Computed values

| formula | case | theory | result |
|---|---|---|---|
| BiSbSeTe2 | atomically thin sheet | DFT (PBEsol) | calculated bandgap energy 0.75 eV |
| Na3As-type trilithium phosphide | +0.5% equibiaxial strain in (11-20) | DFT (PBEsol) | frequency of the lowest Γ-point optical mode (negative values denote imaginary frequencies) 126.8 cm^-1 |